Computed values

transition-state theory on optB88-vdW//r2SCAN+rVV10 predicts that Mo(CO)6 adsorbed on a full inhibitor layer of 2,2,6,6-tetramethyl-3,5-heptanedione (enol) (bound by Hthd + OH* → C11H19O2* + H2O; 1.4 per nm²) on a-SiO2 (4.1 OH/nm²) (1.45 nm² cell, gas at 10 Pa) (remark: not checked against measurements; one patch of a glass that a learned potential made; the reference layer relaxed to a lower form; the slab has a lower form; with estimated vibrations) has a log10 of the equilibrium fractional coverage by the intact molecule, ignoring reactions (250 °C) of -6.0.
transition-state theory on optB88-vdW//r2SCAN+rVV10 predicts that tetrakis(dimethylamido)zirconium adsorbed on a full inhibitor layer of bis(dimethylamino)dimethylsilane (bound by SiMe2(NMe2)2 → SiC4H12N* + C2H6N*; 1.1 per nm²), less one molecule per cell, on bare TiN(100) slab (1.78 nm² cell, gas at 10 Pa) (remark: not checked against measurements; its electronic state is in doubt; with estimated vibrations) has a log10 of the equilibrium fractional coverage by the intact molecule, ignoring reactions (250 °C) of 0.0.
transition-state theory on optB88-vdW//r2SCAN+rVV10 gives (cyclopentadienyl)tris(dimethylamido)hafnium adsorbed on a full inhibitor layer of 1-hexyne (bound by BuCCH → C6H9* + ½ H2; 6.1 per nm²) on clean Cu(111) surface (1.48 nm² cell, gas at 10 Pa) (remark: not checked against measurements; with estimated vibrations) a log10 of the equilibrium fractional coverage by the intact molecule, ignoring reactions (250 °C) of -9.8.
transition-state theory on r2SCAN+rVV10 gives tricarbonyl(1,3-cyclohexadiene)ruthenium adsorbed on a full inhibitor layer of (dimethylamino)trimethylsilane (bound by SiMe3(NMe2) → SiC5H14N* + ½ H2; 1.9 per nm²) on clean Ru(0001) surface (1.57 nm² cell, gas at 10 Pa) (remark: not checked against measurements; it binds more strongly between the inhibitors; with estimated vibrations) a log10 of the equilibrium fractional coverage by the intact molecule, ignoring reactions (250 °C) of -10.0.
transition-state theory on HSE06-D3(BJ)//r2SCAN+rVV10 predicts that tetrakis(dimethylamido)hafnium adsorbed on a full inhibitor layer of aniline (bound by aniline + OH* → C6H6N* + H2O; 4.2 per nm²) on a-HfO2 (6.7 OH/nm²) (1.19 nm² cell, gas at 10 Pa) (remark: not checked against measurements; one patch of a glass that a learned potential made; with estimated vibrations) has a log10 of the equilibrium fractional coverage by the intact molecule, ignoring reactions (250 °C) of -8.4.
transition-state theory on rev-vdW-DF2//r2SCAN+rVV10 predicts that trimethylgallium adsorbed on a full inhibitor layer of (dimethylamino)trimethylsilane (bound by SiMe3(NMe2) → SiC5H14N* + ½ H2; 2.0 per nm²), less one molecule per cell, on bare Mo(110) (1.54 nm² cell, gas at 10 Pa) (remark: not checked against measurements; with estimated vibrations) has a log10 of the equilibrium fractional coverage by the intact molecule, ignoring reactions (250 °C) of 0.0.
transition-state theory on ωB97M-V//r2SCAN+rVV10 predicts that (dimethylamino)trimethylsilane adsorbed on NH2/OH/NH-terminated amorphous Si2N2O (1.7, 3.4 and 3.4 groups/nm², respectively) (1.18 nm² cell, gas at 10 Pa) (remark: not checked against measurements; one patch of a glass that a learned potential made; the slab has a lower form) has a log10 of the equilibrium fractional coverage by the intact molecule, ignoring reactions (250 °C) of -6.8.
transition-state theory on optB88-vdW//r2SCAN+rVV10 predicts that tricarbonyl(trimethylenemethane)ruthenium adsorbed on a full inhibitor layer of butanal (bound by butanal → C4H7O* + ½ H2; 4.0 per nm²) on bare W(110) (1.48 nm² cell, gas at 10 Pa) (remark: not checked against measurements; with estimated vibrations) has a log10 of the equilibrium fractional coverage by the intact molecule, ignoring reactions (250 °C) of -9.3.
transition-state theory on optB88-vdW//r2SCAN+rVV10 predicts that HfCl4 adsorbed on amorphous Al2O3 with 7.2 OH per nm² (1.11 nm² cell, gas at 10 Pa) (remark: not checked against measurements; includes a surface proton's move; one patch of a glass that a learned potential made; the slab has a lower form) has a log10 of the equilibrium fractional coverage by the intact molecule, ignoring reactions (250 °C) of 0.0.
transition-state theory on rev-vdW-DF2//r2SCAN+rVV10 gives RuO4 adsorbed on a full inhibitor layer of butanoic acid (bound by nPrCOOH + NH2* → C4H7O2* + NH3; 4.3 per nm²), less one molecule per cell, on amorphous Si3N4 with 4.3 NH2 and 4.3 NH per 100 Å² of surface (1.16 nm² cell, gas at 10 Pa) (remark: not checked against measurements; one patch of a glass that a learned potential made; the slab has a lower form; with estimated vibrations) a log10 of the equilibrium fractional coverage by the intact molecule, ignoring reactions (250 °C) of -8.5.
transition-state theory on r2SCAN+rVV10 predicts that bis(ethylcyclopentadienyl)ruthenium adsorbed on a full inhibitor layer of acetic acid (bound by AcOH + OH* → C2H3O2* + H2O; 4.1 per nm²) on amorphous TiO2 with 4.1 OH per nm² (1.46 nm² cell, gas at 10 Pa) (remark: not checked against measurements; one patch of a glass that a learned potential made; with estimated vibrations) has a log10 of the equilibrium fractional coverage by the intact molecule, ignoring reactions (250 °C) of -5.7.